First-principles data

Q: What does GGA-PBE give for 3C-gallium phosphide (110) (9.7 Å film)?
A: The mean nearest-neighbour (NN) spacing is 2.365 angstrom, the slab thickness between the outermost nuclei is 8.198 angstrom and the minimum nearest-neighbour distance is 2.345 angstrom.

Q: What does TPSS give for a gallium dopant on a silicon site (GaSi) (next to 2 C) in Si₄C₃Ge in No. 25 (1 in 16) (remark: doubtful: it includes the strain energy of another functional's geometry)?
A: The substitution energy is -0.69 eV.

Task: estimate the GGA-PBEsol result for HfNbB₄ in No. 71.
Answer: near-Fermi-level density of states (DOS, window half-width ≈ 0.4 eV) 0.240 states/eV per atom, ħω_p (directional average) 6.639 eV, product of resistivity and electron mean free path, averaged over directions 9.578 10⁻¹⁶ Ω m² and mixing energy relative to HfB₂ and NbB₂ in the P6/mmm structure -1.872 meV/atom

Task: estimate the optB88-vdW result for a 2D form of TiSnS₄ in No. 12 (2 layers).
Answer: workfunction 6.59 eV

Q: What does vdW-DF2 give for Ni₃Cl₅Br in No. 8?
A: The largest atomic spin magnetic moment is 1.443 μ_B.

Task: estimate the GGA-PBEsol result for ilmenite magnesium metastannate (0001) (14.1 Å film).
Answer: electron affinity (EA) 3.24 eV

Task: estimate the PET-OMat-S (machine-learned potential) result for Ga₃P₂As (010) in No. 8 (5.8 Å film).
Answer: surface formation energy 0.67 J/m^2

Q: What does GGA-PBE give for a tin dopant on an indium site (SnIn) in AgZn₂InSe₄ in No. 1 (1 in 4) (remark: doubtful: the moment doesn't fit the electron count, so bands are partly filled on this k-mesh)?
A: The cell spin magnetic moment is 0.500 μ_B and the largest atomic spin magnetic moment is 0.070 μ_B.

Task: estimate the SevenNet-0 (machine-learned potential) result for Mg2Ag5 in Immm.
Answer: VRH shear modulus G 19.09 GPa, isotropic Young's modulus in the Voigt–Reuss–Hill (VRH) scheme 52.60 GPa and Hill-averaged Poisson ratio 0.378

Measurements on Hf0.5Ti0.5O2 (orthorhombic, Pbcn) find an optical gap of 3.42 eV (nanostructure, nanocrystalline sputtered film, allowed indirect transition, optical transmission).
Q: What does LDA+U give for ordered Hf₀.₅Ti₀.₅O₂ in No. 18?
A: The calculated largest eigenvalue gap in the neighborhood of the Fermi level is 2.979 eV and the calculated HOMO-LUMO gap is 2.979 eV.

Task: estimate the BLYP result for the (11-20) surface of YAlO3 in R-3c (8.0 Å film).
Answer: ionization potential 6.07 eV

Q: What does GGA-PBEsol give for ordered Ti₃In₀.₅Ga₀.₅ in No. 187?
A: The near-Fermi-level density of states (DOS, window half-width ≈ 0.4 eV) is 1.111 states/eV per atom.